{"formula": "bulk GaF3", "sg": "R-3c", "case": "etch reaction GaF3(s) + Hdmae(g) → GaF2(dmae)(g) + HF(g) (dmae = 2-dimethylaminoethoxide)", "xc": "ωB97M-V//r2SCAN+rVV10", "remark": "only r2SCAN+rVV10 has a lab check's verdict", "overall reaction energy per atom removed [eV]": 1.69}
{"formula": "gaseous SiF3I", "case": "name: trifluoroiodosilane", "xc": "binary-encounter-Bethe (BEB) theory on G0W0 levels//ωB97X-D3(BJ)", "remark": "this method missed its lab check", "peak total electron-impact ionization cross section [Å²]": 10.1}
{"formula": "Zn substituting for Al at the (211) twin boundary in θ-CuAl2", "case": "substituting for Al 1.3 Å from the boundary plane, one solute atom per 0.74 nm²", "xc": "DFT (r2SCAN)", "remark": "not checked against measurements", "segregation energy from a substitutional site in bulk CuAl2 (negative if bound) [eV]": -0.21}
{"formula": "Si(100)(2×1) with H–Si–Si–H dimers after taking up 5.1 × 10¹⁴ HF/cm²", "case": "recoil ejection of SiF3 from the surface, kick along the outward normal to the group SiF3 as a whole, which has 1 Si-Si bond to the surface and whose Si lies 1.48 Å below the highest atom, 1.18 nm² cell at 0 K", "xc": "PBEsol on r2SCAN geometries", "remark": "the same calculation in r2SCAN missed its lab check on differences between elements' cohesive energies", "frozen-atom removal energy (to take neutral SiF3 far away with every atom frozen) [eV]": 3.32}
{"formula": "amorphous In-Zn-O with In:Zn = 1:2", "case": "O atom (bonded to 3 In and 1 Zn; 3.29 Å from the defect) at interstitial H (charge +1; as a hydroxyl; nearest metals Zn at 2.5 Å, Zn at 2.6 Å, Zn at 2.6 Å, Zn at 2.7 Å and Zn at 2.9 Å)", "xc": "DFT (r2SCAN)", "remark": "not checked against measurements; a learned potential made the glass; without the cell's charged background, about 0.2 eV higher per unit of positive charge; with the core hole its sign may differ", "initial-state O 1s binding-energy shift (relative to its element's mean in the defect-free film) [eV]": -0.13, "initial-state O 1s binding-energy shift (relative to the same atom without the defect) [eV]": 0.03}
{"formula": "interstitial O near the interface of amorphous Al2O3 on amorphous In3GaZn2O8", "case": "7.3 Å into the amorphous In3GaZn2O8 from interface 2, bonded to 1 In + 1 O + 1 Zn at charge +2, bonded to 2 In + 2 Zn at charge -2", "xc": "hybrid DFT (HSE06)", "remark": "one site in one model; a metastable level; the glass itself may hold the carrier; this method missed its lab check; includes rebonding", "vertical level above valence band of amorphous In3GaZn2O8 (charge -1 to -2) [eV]": 2.83, "relaxation energy after the vertical transition (charge -1 to -2) [eV]": 1.40, "vertical level above valence band of amorphous In3GaZn2O8 (charge -2 to -1) [eV]": 0.29, "relaxation energy after the vertical transition (charge -2 to -1) [eV]": 1.14, "mass-weighted displacement ΔQ between the charge states (-1/-2) [amu^½ Å]": 5.1}
{"formula": "the gas-phase dissociative electron attachment e⁻ + BMe3(OMe2) → BMe2(OMe2)⁻ (as loosely held pieces) + CH3", "xc": "ωB97M-V//ωB97X-D3(BJ)", "remark": "not checked against measurements", "thermochemical threshold energy at 0 K [eV]": 4.39}
{"formula": "amorphous HfSiO4", "case": "reaction Si-O + NH3 → Si-NH2 + H-O of one molecule with one Si-O bond, at one 1.62 Å bond picked as typical, with the attacked Si bonded to 4 O, and the leaving O to 2 Si at an angle of 138° to the bond", "xc": "PBE0-D3(BJ) on r2SCAN+rVV10 geometries", "remark": "barely checked against measurements; a learned potential made the glass; other bonds change too; probably about 0.2 eV too low, to judge by coupled cluster on molecules; the search is unsure in glasses with a metal", "transition-state energy (relative to the free gas and the empty glass) [eV]": 2.24}
{"formula": "Cd-doped InAlP2 (P-4m2, 6.25% of In sites substituted, 6.8×10²⁰ cm⁻³)", "case": "ordered alloy, periodic array of neutral dopants, at the undoped r2SCAN lattice, no spin-orbit coupling", "xc": "HSE06 on r2SCAN geometries", "remark": "not checked against measurements", "energy of the conduction valley at 0.21 of the way from Γ to Z relative to the band edge (undoped host) [eV]": 0.135, "change on doping in the energy of the conduction valley at 0.21 of the way from Γ to Z relative to the band edge [eV]": 0.001, "energy of the conduction valley at R relative to the band edge (undoped host) [eV]": 0.323, "change on doping in the energy of the conduction valley at R relative to the band edge [eV]": 0.007}
{"formula": "the reaction Co(cyclo[C(CHCH3)CHCHCHCH])(EtCp)* → Co(EtCp)* + cyclo[C(CHCH3)CHCHCHCH]* on Co/Si-terminated CoSi2(110)", "xc": "optB88-vdW//rev-vdW-DF2", "remark": "this method puts whole depositions too far uphill", "reaction energy (each species adsorbed separately) [eV]": -1.89}
{"formula": "Ir(111), with a quarter layer of O in fcc hollows (2×2)", "case": "band of the rock of CH3 bonded to Pt (mixed with the bend of CH bonded to two C and Pt; 6 modes per cell) at the reacting site after the step Pt(MeCp)Me3 → C9H15Pt* + H* (Pt(MeCp)Me3 dissociates at a C-H bond of the ring's methyl), 1.0 nm² cell", "xc": "r2SCAN+rVV10", "remark": "such values missed their lab check in r2SCAN+rVV10; the product may have lower forms", "harmonic wavenumber (intensity-weighted mean) [cm-1]": 871, "harmonic wavenumber with D in place of H [cm-1]": 653}
{"formula": "zircon-type ZrSiO4", "case": "F incorporated on the O sublattice complexed with a Si-site vacancy, charge 0, spin 1/2, about Cs symmetry, nucleus: Zr with 8 O at 2.14 to 2.20 Å, 2.16 Å from the atom with the most spin", "xc": "PBEsol on HSE06 geometries", "quadrupole coupling eQVzz/h of ⁹¹Zr [MHz]": 1.90, "net spin on the atom (in its Voronoi cell) [electrons]": -0.017}
{"formula": "cubic TiC", "sg": "Fm-3m", "case": "Li interstitial migration", "xc": "RPBE on r2SCAN geometries", "remark": "not checked against measurements", "migration barrier (in all three dimensions) [eV]": 1.44, "solution energy at the highest saddle (against bulk Li) [eV]": 5.25}
{"formula": "clean (110) face of TiO2 in the rutile structure", "case": "Si atom (in SiH3; bonded to 3 H, and to O of the surface) of the adsorbed product of the step SiH3(NiPr2) → SiH3* + NiPr2*, coverage 0.87 per nm²", "xc": "r2SCAN ΔSCF on r2SCAN+rVV10 geometries", "remark": "its lab check passed, but had no case like this; the product may have lower forms", "core-level Si 2p3/2 binding energy (from the vacuum level of the adsorbate-free surface, calibrated to one measured line) [eV]": 107.10}
{"formula": "HfF4(-111)", "case": "ligand transfer F* + Hhfac → hfac* + HF, which hands hfac to a top Hf atom (originally bonded to 6 F), 1.78 nm² cell", "xc": "HSE06-D3(BJ)//r2SCAN+rVV10", "remark": "not checked against measurements", "energy of the most strongly bound state found (relative to the separated reactants) [eV]": -1.33, "reaction energy (from the most strongly bound state found to the separated products) [eV]": 0.82}
{"formula": "amorphous Ga-Zn-O with Ga:Zn = 5:1", "case": "O atom (bonded to 3 Ga; 2.44 Å from the defect) at interstitial H (charge -1; as H on metal; nearest metals Ga at 1.7 Å, Ga at 1.8 Å, Ga at 2.8 Å, Ga at 3.0 Å and Ga at 3.6 Å)", "xc": "LAK on r2SCAN geometries", "remark": "such values missed their lab check; a learned potential made the glass; usually not the lowest form at this charge; includes a lasting rearrangement of the glass", "quadrupole coupling C_Q of ¹⁷O [MHz]": 4.89}
{"formula": "the gas-phase protolysis InCl3 + (CH3)3CNH2 → In((CH3)3CNH)Cl2 + HCl", "xc": "ωB97M-V//ωB97X-D3(BJ)", "reaction enthalpy at 298 K [kJ/mol]": 81.5, "Gibbs energy of reaction at 100 °C and 1 bar [kJ/mol]": 87.4, "Gibbs energy of reaction at 200 °C and 1 bar [kJ/mol]": 89.6, "Gibbs energy of reaction at 300 °C and 1 bar [kJ/mol]": 91.7, "Gibbs energy of reaction at 400 °C and 1 bar [kJ/mol]": 93.9}
{"formula": "clean Rh(111)", "case": "Co atom (bonded to H and 4 C, and to 3 Rh of the surface) of intact adsorbed CoCp2, coverage 1.01 per nm²", "xc": "r2SCAN+rVV10", "remark": "partly dissociated, with a bond stretched by over 18%; includes a rearrangement of the slab", "bond length Co-H [Å]": 1.85, "shortest bond length Co-C [Å]": 2.00, "longest bond length Co-C [Å]": 2.27, "shortest bond length Co-Rh (to the surface) [Å]": 2.39, "longest bond length Co-Rh (to the surface) [Å]": 2.54, "height above the adsorbate-free surface's top heavy atom [Å]": 2.0}
{"formula": "acidic Si–O hydrolysis (cluster: Si(OH)2F-OSi(OH)3, model for: SiO2, etchant: aq. H3O⁺)", "case": "1 further explicit water, etchant at 1 mol/L, associative path", "xc": "r2SCAN-D4/SMD//B3LYP-D4", "remark": "this method missed its lab check; with so few waters the separated reactants lie too high, so the etchant seems too reactive", "Gibbs energy of the third intermediate relative to the separated reactants (adduct, 25 °C) [kJ/mol]": 89.0, "Gibbs energy of the product complex relative to the separated reactants (25 °C) [kJ/mol]": 49.2}
{"formula": "α-cristobalite SiO2(101) with 4.9 single silanols per nm²", "case": "reaction Zn-O-H* + ZnEt2 → Zn-O-ZnEt* + C2H6 (next cycle's ligand exchange; following O-H* + ZnMe2 → O-ZnMe* + CH4 and then O-ZnMe* + H2O → O-Zn(OH)* + CH4; the grafted Zn is bonded to one O and one OH of the surface), 1.63 nm² cell", "xc": "r2SCAN+rVV10", "remark": "the reference surface relaxed to a lower form", "zero-point correction to the activation barrier (from the adsorbed state) [eV]": -0.11, "zero-point correction to the transition-state energy (relative to the separated reactants) [eV]": -0.08, "zero-point correction to the adsorption energy before reaction [eV]": 0.03, "zero-point correction to the reaction energy (from the separated reactants to the separated products) [eV]": 0.03}
{"formula": "amorphous In-Ga-Zn oxide (In:Ga:Zn = 1:3:2)", "case": "O atom (of a hydroxyl; neighbours Zn at 1.91 Å (which has 4 O), Zn at 2.01 Å (4 O), Zn at 2.09 Å (5 O); H at 0.993 Å; 0.99 Å from the defect) at interstitial H (charge +1; as a hydroxyl; nearest metals Ga at 2.3 Å, Zn at 2.4 Å, Zn at 2.4 Å, Ga at 2.7 Å and Zn at 2.7 Å)", "xc": "HSE06 ΔSCF on r2SCAN geometries", "remark": "a learned potential made the glass; without the cell's charged background, about 0.2 eV higher per unit of positive charge", "core-level O 1s binding-energy shift (relative to its element's mean in the defect-free film) [eV]": 0.53}
{"formula": "monoclinic ZrO2", "sg": "P21/c", "case": "N on O's site next to Y on Zr's site, charge +1, spin 1/2, on the O site with 3 Zr at a mean 2.09 Å, about C1 symmetry, nucleus: Zr with 6 O at 2.07 to 2.28 Å and 1 N at 2.28 Å, 2.28 Å from the atom with the most spin", "xc": "DD-PBE0 on HSE06 geometries", "quadrupole coupling eQVzz/h of ⁹¹Zr [MHz]": 29.0, "net spin on the atom (in its Voronoi cell) [electrons]": -0.006}
{"formula": "Mo(110), with half a layer of O in threefold hollows (2×1)", "case": "band of the antisymmetric deformation of CH3 bonded to Si (mixed with the antisymmetric deformation of CH3 bonded to N; umbrella of CH3 bonded to N; 7 modes per cell) at the reacting site after the step SiMe3(NMe2) → SiMe3* + NMe2*, 1.1 nm² cell", "xc": "rev-vdW-DF2", "remark": "not checked against measurements; the product may have lower forms", "infrared intensity (per cell, field normal to the surface) [km/mol]": 2.8}
{"formula": "amorphous Ga-Zn oxide (Ga:Zn = 2:1)", "case": "O atom (bonded to 1 Ga and 3 Zn; 3.45 Å from the defect) at an O vacancy with one H 3.0 Å away (charge -1; as H on metal; the missing O was bonded to 2 Ga and 2 Zn; the metals nearest to the vacant site are Ga at 1.1 Å, Ga at 1.7 Å, Zn at 2.5 Å, Ga at 3.2 Å and Zn at 3.4 Å)", "xc": "DFT (r2SCAN)", "remark": "not checked against measurements; a learned potential made the glass; metals trap two of the electrons; includes a lasting rearrangement of the glass; without the cell's charged background, about 0.2 eV higher per unit of positive charge; with the core hole its sign may differ", "initial-state O 1s binding-energy shift (relative to its element's mean in the defect-free film) [eV]": -0.40, "initial-state O 1s binding-energy shift (relative to the same atom without the defect) [eV]": 0.33}